Computed values

## gas-phase dissociative ionization e⁻ + TeH(SMe) → Te(SMe) + H⁺ + 2 e⁻
B2GP-PLYP-D3(BJ)//ωB97X-D3(BJ) results
remark: not checked against measurements
0 K thermochemical limit for the reaction: 16.01 eV

## the gas-phase dissociative electron attachment e⁻ + SnMeEt → SnMe⁻ + C2H5
ωB97M-V//ωB97X-D3(BJ) results
remark: not checked against measurements
0 K thermochemical limit for the reaction: 1.33 eV

## the gas-phase dissociative electron attachment e⁻ + RhF2(NH2) → RhF2⁻ + NH2
B2GP-PLYP-D3(BJ)//ωB97X-D3(BJ) results
remark: not checked against measurements; a ground state's spin is unsure
0 K thermochemical limit for the reaction: -0.79 eV

## reaction ZrBr$_{2}$(g) + e⁻ → ZrBr⁺(g) + Br⁻(g) + e⁻
PBE0-D3(BJ)//ωB97X-D3(BJ) results
remark: not checked against measurements
0 K thermochemical limit for the reaction: 7.93 eV

## reaction CrO$_{2}$Cl$_{2}$(g) + e⁻ → CrO$_{2}$Cl⁺(g) + Cl⁻(g) + e⁻
PBE0-D3(BJ)//ωB97X-D3(BJ) results
remark: not checked against measurements
0 K thermochemical limit for the reaction: 10.11 eV

## gas-phase dissociative ionization e⁻ + InBr3(OMe2) → InBr2(OMe2) + Br⁺ + 2 e⁻
ωB97M-V//ωB97X-D3(BJ) results
remark: not checked against measurements
0 K thermochemical limit for the reaction: 15.08 eV

## gas-phase dissociative electron attachment e⁻ + BMe2(OEt) → BMe2⁻ + OEt
ωB97M-V//ωB97X-D3(BJ) results
remark: not checked against measurements; a structure keeps a stray imaginary mode
0 K thermochemical limit for the reaction: 5.78 eV

## dissociative electron ionisation of isolated IrF$_{2}$(NH$_{2}$) (products: IrF$_{2}$, NH$_{2}$⁺, 2 e⁻)
PBE0-D3(BJ)//ωB97X-D3(BJ) results
remark: not checked against measurements
0 K thermochemical limit for the reaction: 13.73 eV

## gas-phase dissociative electron attachment e⁻ + Mo(NtBu)2(OH)2 → Mo(NtBu)(OH)2 + NtBu⁻
B2GP-PLYP-D3(BJ)//ωB97X-D3(BJ) results
remark: not checked against measurements; a ground state's spin is unsure
0 K thermochemical limit for the reaction: 4.82 eV

## dissociative electron capture by gaseous InCl(NH$_{2}$) to give In(NH$_{2}$) + Cl⁻
B2GP-PLYP-D3(BJ)//ωB97X-D3(BJ) results
remark: not checked against measurements
0 K thermochemical limit for the reaction: -1.33 eV

## the gas-phase dissociative ionization e⁻ + RhH(PF3)3 → RhH(PF3)2⁺ + PF3 + 2 e⁻
B2GP-PLYP-D3(BJ)//ωB97X-D3(BJ) results
remark: not checked against measurements
0 K thermochemical limit for the reaction: 10.06 eV

## gas-phase electron-impact dissociative ionization AsF$_{3}$ + e⁻ → F⁺ + AsF$_{2}$ + 2e⁻
ωB97M-V//ωB97X-D3(BJ) results
remark: not checked against measurements
0 K thermochemical limit for the reaction: 22.39 eV

## gas-phase dissociative ionization e⁻ + Et2O → CH3CHOCH2CH3 + H⁺ + 2 e⁻, parent molecule: diethyl ether
CCSD(T)//ωB97X-D3(BJ) results
0 K thermochemical limit for the reaction: 17.63 eV

## gas-phase dissociative electron attachment e⁻ + SbH2Et → SbH2 + C2H5⁻
ωB97M-V//ωB97X-D3(BJ) results
remark: not checked against measurements
0 K thermochemical limit for the reaction: 2.49 eV

## Br-loss channel forming Rh(CO)$_{3}$⁻ in DEA to gaseous RhBr(CO)$_{3}$
CCSD(T)//ωB97X-D3(BJ) results
remark: not checked against measurements
0 K thermochemical limit for the reaction: 0.88 eV

## dissociative electron capture by gaseous MoF$_{5}$ to give MoF$_{4}$ + F⁻
PBE0-D3(BJ)//ωB97X-D3(BJ) results
remark: not checked against measurements
0 K thermochemical limit for the reaction: 0.70 eV